DFT results

1. cubic NbMo3 (space group Fm-3m): PBEsol, fully quasi-harmonic mean linear thermal expansion at 300 K in the full quasi-harmonic approximation by PBEsol 5.2 10⁻⁶/K